According to r2SCAN+rVV10, a trigonal CaMg2Sb2(0001)/InSe(0001) (P-6m2) junction has a separation work of 0.32 J m⁻², a shortest interatomic distance across the interface of 3.06 Å and an interface dipole of -0.37 eV.